{"formula": "amorphous HfO2 with 6.7 OH per nm²", "case": "reaction O-[C3H9Si]* + MoO2Cl2 → O-MoOCl2(O[C3H9Si])* at a full inhibitor layer of (dimethylamino)trimethylsilane (bound by SiMe3(NMe2) + H* → SiC3H9* + C2H7N; 2.5 per nm²), 1.19 nm² cell, gas at 10 Pa", "xc": "transition-state theory on optB88-vdW//r2SCAN+rVV10", "remark": "not checked against measurements; an unconfirmed saddle; one patch of a glass that a learned potential made; with estimated vibrations", "log10 of the rate constant of the reaction from the adsorbed state in s⁻¹ (400 °C)": 2.4}
{"formula": "3C-SiC", "sg": "F-43m", "case": "interstitial Al, charge +3, no free-carrier scattering", "xc": "r2SCAN + T-matrix and Boltzmann transport", "remark": "this method missed its lab check on dopants that give free carriers; the defect's scattering is probably a little low; may not be converged in the phonon mesh", "threshold defect concentration (lowering the lattice thermal conductivity at 300 K by 10%) [cm⁻³]": 7.2e+18, "threshold defect concentration (lowering the lattice thermal conductivity at 300 K by 50%) [cm⁻³]": 1.6e+20}
{"formula": "gaseous IrH⁺", "case": "quartet, cation of: iridium monohydride", "xc": "B2GP-PLYP-D3(BJ)//ωB97X-D3(BJ)", "remark": "the doublet is spin-contaminated, so the true gap may differ much", "electronic energy of the doublet relative to the quartet [eV]": 0.44}
{"formula": "a-SiO2 (4.1 OH/nm²)", "case": "reaction O-[C3H9Si]* + Hf(MeCp)2Me2 → O-Hf(MeCp)2Me* + [C3H9Si]Me (Hf(MeCp)2Me2 = dimethylbis(methylcyclopentadienyl)hafnium) at a full inhibitor layer of (dimethylamino)trimethylsilane (bound by SiMe3(NMe2) + H* → SiC3H9* + C2H7N; 2.8 per nm²), less one molecule per cell,, in-plane cell area 1.45 nm²", "xc": "r2SCAN+rVV10", "remark": "not checked against measurements; one patch of a glass that a learned potential made; the slab has a lower form", "reaction energy (from the separated reactants to the adsorbed products) [eV]": -1.37, "reaction energy (from the separated reactants to the separated products) [eV]": -0.91}
{"formula": "bond scission in TiCl2* yielding TiCl* + Cl* on Si-terminated TiSi(210) (axes chosen so that b < c < a)", "xc": "optB88-vdW//rev-vdW-DF2", "remark": "this method puts whole depositions too far uphill", "reaction energy (each species adsorbed separately) [eV]": 1.09}
{"formula": "TiBr3···HBr product complex formed by gas-phase abstraction from TiBr4 by atomic hydrogen", "case": "multiplicity = 2", "xc": "PW6B95-D3(BJ)//ωB97X-D3(BJ)", "remark": "not checked against measurements", "enthalpy at 298 K relative to the separated reactants [kJ/mol]": -99.8}
{"formula": "one W atom on free-standing monolayer h-BN with a six-atom hole (one ring) whose 6 rim atoms each carry one H", "xc": "RPBE on r2SCAN+rVV10 geometries", "remark": "not checked against measurements; the top is a crossing of two electronic states; a trap on the path costs more to leave; assumes that the spin changes freely", "barrier to pass through the sheet from where it lands [eV]": 0.22}
{"formula": "substitutional N at the O site in a-InGaZnO with In:Ga:Zn = 2:1:3", "case": "total charge 0, r(N–Zn) = 1.91 Å, r(N–In) = 2.08 Å and 2.14 Å", "xc": "r2SCAN meta-GGA", "remark": "a learned potential made the glass", "Bader charge of that N [e]": -1.12}
{"formula": "gas-phase reaction Al(CH3CH(CH2)CH3)2(iPr-amd) → Al(CH3CH(CH2)CH3)(iPr-amd) + CH3CH(CH2)CH3", "case": "iPr-amd: N,N'-diisopropylacetamidinate", "xc": "a collision-limit estimate on ωB97M(2)//PBE0-D3(BJ) with Lindemann falloff", "remark": "not checked against measurements", "log10 of an upper bound on the rate constant in s⁻¹ (300 °C, in 100 Pa of N2)": -10.6}
{"formula": "gaseous AlH(OiPr)⁻", "case": "anion of: hydrido(isopropoxo)aluminium", "xc": "ωB97M-V//ωB97X-D3(BJ)", "ground-state spin multiplicity": 1}
{"formula": "Er-doped polar orthorhombic HfO2 (Pca2₁) with Er on 12.5% of cation sites and charge-compensating vacancies on 3.12% of O sites", "case": "fully relaxed, single Hf28Er4O62 SQS", "xc": "r2SCAN+rVV10", "volume per cation site [Å³]": 33.79, "mean polar displacement of the anions from their fluorite sites [Å]": 0.243}
{"formula": "bare W(110) slab", "case": "reaction [C4H3N]H* + Hf(NMe2)4 → [C4H3N]Hf(NMe2)3* + HNMe2 (Hf(NMe2)4 = tetrakis(dimethylamido)hafnium) at a full inhibitor layer of pyrrole (bound by pyrrole → C4H4N* + ½ H2; 4.7 per nm²), less one molecule per cell,, cell footprint 1.48 nm², gas pressure set to 10 Pa", "xc": "transition-state theory on r2SCAN+rVV10", "remark": "not checked against measurements; with estimated vibrations", "log10 of the net rate per site in s⁻¹, ignoring competing reactions (150 °C)": 4.1, "log10 of the net rate per site in s⁻¹, ignoring competing reactions (250 °C)": 3.3, "log10 of the net rate per site in s⁻¹, ignoring competing reactions (350 °C)": 1.8}
{"formula": "VRh3", "sg": "Pm-3m", "xc": "DFT (PBEsol)", "lattice constant a [Å]": 3.755, "lab value": "a = 3.795 Å (L1_2)"}
{"formula": "amorphous Al2O3 with 7.2 OH per nm²", "case": "C6H6 adsorbed, 1.11 nm² cell, gas at 10 Pa", "xc": "transition-state theory on r2SCAN+rVV10", "remark": "not checked against measurements; includes a surface proton's move; one patch of a glass that a learned potential made; the slab has a lower form", "log10 of the equilibrium fractional coverage by the intact molecule, ignoring reactions (250 °C)": -5.4}
{"formula": "amorphous InGaZnO4 with a low mass density of 4.75 g cm⁻³", "case": "O atom (bonded to 2 In and 2 Zn; 3.12 Å from the defect) at interstitial H (charge -1; as H on metal; nearest metals In at 1.9 Å, In at 2.1 Å, In at 2.8 Å, In at 2.8 Å and Zn at 2.9 Å)", "xc": "HSE06 on r2SCAN geometries", "remark": "such values missed their lab check; a learned potential made the glass; the structure isn't a minimum in HSE06; usually not the lowest form at this charge; the sign means little, as η is near 1", "quadrupole coupling C_Q of ¹⁷O [MHz]": 2.26}
{"formula": "3C-SiC (F-43m) with Sn on 6.25% of the C sites (3.0×10²¹ cm⁻³)", "case": "periodic array of neutral dopants, at the undoped r2SCAN lattice, no spin-orbit coupling", "xc": "r2SCAN meta-GGA", "remark": "not checked against measurements; the doped cell is a semimetal", "band velocity relative to the undoped band's (corrected for the array's band folding, conduction band, at the level that one electron per dopant would reach)": 1, "spectral weight kept by the unfolded band (conduction band, at the level that one electron per dopant would reach) [%]": 78, "share of the band on Sn (conduction band, at the level that one electron per dopant would reach) [%]": 8.6, "share of the band on the replaced atom before doping (conduction band, at the level that one electron per dopant would reach) [%]": 1.5}
{"formula": "the product complex of the gas-phase ligand exchange ZrF4 + Al(CH3)2Cl → ZrClF3 + Al(CH3)2F", "case": "singlet", "xc": "ωB97X-D3(BJ)", "entropy at 298 K and 1 bar relative to the separated reactants [J/(mol K)]": -161.1, "F-Al distance (additional bond between the two reactants) [Å]": 1.84, "F-Al Mayer bond order (additional bond between the two reactants)": 0.54, "total Hirshfeld charge on the first reactant's atoms [e]": -0.03}
{"formula": "bare Co(0001) slab", "case": "reaction C6H6N* + H2 → aniline + H* at a full inhibitor layer of aniline (bound by aniline → C6H6N* + ½ H2; 2.0 per nm²), in-plane cell area 1.47 nm²", "xc": "r2SCAN+rVV10", "H-N distance at the transition state (a bond that the reaction forms) [Å]": 1.47, "H-H distance at the transition state (a bond that the reaction breaks) [Å]": 0.93, "N-Co distance at the transition state (a bond that the reaction breaks, shorter of two) [Å]": 2.07, "N-Co distance at the transition state (a bond that the reaction breaks, longer of two) [Å]": 3.02, "C-Co distance at the transition state (a bond that the reaction breaks, shortest of 6) [Å]": 2.07, "C-Co distance at the transition state (a bond that the reaction breaks, longest of 6) [Å]": 2.48}
{"formula": "bare Cu(111) slab", "case": "reaction [C5HF6O2]* + Ru(tmm)(CO)3 → [C5HF6O2]Ru(tmm)(CO)2* + CO (Ru(tmm)(CO)3 = tricarbonyl(trimethylenemethane)ruthenium) at a full inhibitor layer of hexafluoroacetylacetone (enol) (bound by Hhfac → C5HO2F6* + ½ H2; 2.7 per nm²), in-plane cell area 1.48 nm²", "xc": "rev-vdW-DF2//r2SCAN+rVV10", "remark": "not checked against measurements; the separated products may be too high", "reaction energy (from the separated reactants to the separated products) [eV]": 1.72}
{"formula": "overall reaction MoCl5(g) + (5/2) HCOOH(g) = Mo(s) + (5/2) CO2(g) + 5 HCl(g)", "xc": "ωB97M(2) with measured sublimation enthalpies", "remark": "the same calculation in ωB97M-V missed its lab check", "reaction enthalpy at 298 K [eV]": -1.03}
{"formula": "MoO2Cl2 adsorbed on the hydrogen-terminated Si0.5Ge0.5(100) surface with a (2×1) dimer reconstruction and a single H on each dimer atom", "case": "molecular adsorption, coverage 0.82 nm⁻²", "xc": "RPA@PBEsol//r2SCAN+rVV10", "remark": "not checked against measurements; one random arrangement of the alloy; at best metastable, as a reacted form is lower in r2SCAN+rVV10", "adsorption energy (negative if bound) [eV]": -0.37}
{"formula": "amorphous Si3N4 with 4.3 NH2 and 4.3 NH per nm²", "case": "reaction N-H* + MoCl5 → N-MoCl4* + HCl at a full inhibitor layer of 2,2,6,6-tetramethyl-3,5-heptanedione (enol) (bound by Hthd + NH2* → C11H19O2* + NH3; 1.7 per nm²), 1.16 nm² cell", "xc": "rev-vdW-DF2//r2SCAN+rVV10", "remark": "not checked against measurements; a higher saddle may lie on the way; from a constrained structure, not a true saddle; its edge-sharing tetrahedra may be unusually reactive; its electronic state is in doubt; one patch of a glass that a learned potential made; the slab has a lower form", "activation barrier (from the adsorbed state) [eV]": 1.86}
{"formula": "polar Pca2₁ phase of Hf0.5Zr0.5O2 with 6.25 cat.% Sn", "case": "(001) film, biaxial strain ε = +2%, one quasi-random cation arrangement in a Hf15Zr15Sn2O64 cell", "xc": "r2SCAN meta-GGA", "remark": "not checked against measurements", "lattice constant a [Å]": 5.381, "lattice constant b [Å]": 5.148, "lattice constant c [Å]": 5.035}
{"formula": "Sc2RuIn", "sg": "P4/mmm", "case": "averaged over orientations, single crystal with fully diffuse surfaces", "xc": "r2SCAN + a Boltzmann size-effect model", "remark": "not checked against measurements; its bulk resistivity comes from a calculation that missed its lab check", "thin-film resistivity at 295 K (5 nm thick) [μΩ cm]": 36.5, "thin-film resistivity at 295 K (10 nm thick) [μΩ cm]": 25.8, "thin-film resistivity at 295 K (20 nm thick) [μΩ cm]": 20.1, "thin-film resistivity at 295 K (50 nm thick) [μΩ cm]": 16.8}